[HSE06] In2SiTe [I-42d]: calculated band gap = 1.10 eV